DFT results

Q: What does SevenNet-0 (machine-learned potential) give for Co2PtSi6 [P-3m1]?
A: The shear modulus (Hill average) is 19.84 GPa, the Young's modulus (Hill average) is 57.22 GPa, the elastic constant C11 is 192.2 GPa, the elastic constant C12 is 154.3 GPa, the elastic constant C13 is 145.1 GPa and the elastic constant C33 is 197.8 GPa.

Task: estimate the EAM (force field) result for Ti₃MoAl₈ [#44].
Answer: shear modulus (Hill average) 20.96 GPa, Young's modulus (Hill average) 55.87 GPa, Poisson's ratio (Hill average) 0.333, longitudinal speed of sound in a polycrystal 4.763 km/s, transverse speed of sound in a polycrystal 2.384 km/s and elastic Debye temperature 309.1 K

Task: estimate the MACE-MPA-0 (machine-learned potential) result for Co10B4CTe [I422].
Answer: shear modulus (Hill average) 78.78 GPa, Young's modulus (Hill average) 212.8 GPa, elastic constant C11 325.5 GPa, elastic constant C12 199.9 GPa, elastic constant C13 179.9 GPa and elastic constant C33 370.3 GPa

Task: estimate the CHGNet 0.3.0 (machine-learned potential) result for CaHf₄O₈ [#166] (remark: doubtful: it relaxed to a cell whose proportions differ from the given one's by over 8%).
Answer: shear modulus (Hill average) 21.25 GPa, Young's modulus (Hill average) 56.04 GPa, elastic constant C11 112.2 GPa, elastic constant C12 53.34 GPa, elastic constant C13 29.49 GPa and elastic constant C33 55.30 GPa

Task: estimate the PBE result for Ga₂AlP₂As [#156].
Answer: shear modulus (Hill average) 46.29 GPa, Young's modulus (Hill average) 114.6 GPa, elastic constant C11 143.0 GPa, elastic constant C12 42.61 GPa and elastic constant C13 33.45 GPa

Task: estimate the r2SCAN+D3(BJ) result for InSbSe₂Te [#160].
Answer: shear modulus (Hill average) 16.14 GPa, Young's modulus (Hill average) 41.91 GPa, elastic constant C11 80.35 GPa, elastic constant C12 34.44 GPa and elastic constant C13 18.61 GPa

Task: estimate the PBEsol result for CaCd₂As₂ [#164] (on the lattice of CaCd2P2).
Answer: shear modulus (Hill average) 37.47 GPa, Young's modulus (Hill average) 97.21 GPa, elastic constant C11 141.9 GPa, elastic constant C12 64.31 GPa and elastic constant C13 50.02 GPa

Q: What does SevenNet-0 (machine-learned potential) give for Zn3S2Te [P3m1]?
A: The shear modulus (Hill average) is 20.18 GPa, the Young's modulus (Hill average) is 54.49 GPa, the elastic constant C11 is 91.21 GPa, the elastic constant C12 is 47.72 GPa, the elastic constant C13 is 41.46 GPa and the elastic constant C33 is 102.3 GPa.

Task: estimate the PBEsol result for β-tin nitride.
Answer: shear modulus (Hill average) 32.15 GPa, Young's modulus (Hill average) 88.13 GPa, elastic constant C11 143.0 GPa, elastic constant C12 106.3 GPa, elastic constant C13 69.96 GPa and elastic constant C33 256.5 GPa
Experimentally, Sn3N4 (γ, spinel, Fd-3m) has a shear modulus of 64 GPa (nanoindentation).

Task: estimate the PET-OMat-S (machine-learned potential) result for VNbCN [#156].
Answer: shear modulus (Hill average) 129.2 GPa, Young's modulus (Hill average) 337.7 GPa, elastic constant C11 496.5 GPa, elastic constant C12 181.5 GPa, elastic constant C13 180.9 GPa and elastic constant C33 541.2 GPa

Task: estimate the PET-MAD-S 1.6 (machine-learned potential) result for NaMoSe₃ [#221].
Answer: shear modulus (Hill average) 4.76 GPa, Young's modulus (Hill average) 13.94 GPa, elastic constant C11 69.34 GPa, elastic constant C12 66.69 GPa, elastic constant C44 10.33 GPa and Poisson's ratio (Hill average) 0.466

Task: estimate the GFN1-xTB (tight binding) result for Al₄Ga₄P₅As₃ [#8].
Answer: shear modulus (Hill average) 34.67 GPa, Young's modulus (Hill average) 88.31 GPa, Poisson's ratio (Hill average) 0.273, Vickers hardness (empirical estimate) 5.236 GPa, longitudinal speed of sound in a polycrystal 5.558 km/s and transverse speed of sound in a polycrystal 3.104 km/s

Q: What does SevenNet-l3i5 (machine-learned potential) give for Sc₂InGaO₆ [#146]?
A: The shear modulus (Hill average) is 68.08 GPa, the Young's modulus (Hill average) is 180.4 GPa, the elastic constant C11 is 284.6 GPa, the elastic constant C12 is 147.8 GPa, the elastic constant C13 is 115.1 GPa and the elastic constant C33 is 236.9 GPa.

Task: estimate the MACE-MPA-0 (machine-learned potential) result for Cu₃Pd₃Sb₂ [#119].
Answer: shear modulus (Hill average) 29.11 GPa, Young's modulus (Hill average) 80.52 GPa, elastic constant C11 147.5 GPa, elastic constant C12 100.1 GPa, elastic constant C13 97.15 GPa and elastic constant C33 146.6 GPa

Task: estimate the SevenNet-0 (machine-learned potential) result for Cd₄HgZnS₆ [#8].
Answer: shear modulus (Hill average) 15.82 GPa, Young's modulus (Hill average) 43.26 GPa, Poisson's ratio (Hill average) 0.367, longitudinal speed of sound in a polycrystal 3.899 km/s, transverse speed of sound in a polycrystal 1.786 km/s and elastic Debye temperature 204.0 K

Task: estimate the MACE-MPA-0 (machine-learned potential) result for MgZnGeO₄ [#74].
Answer: shear modulus (Hill average) 63.53 GPa and Young's modulus (Hill average) 166.2 GPa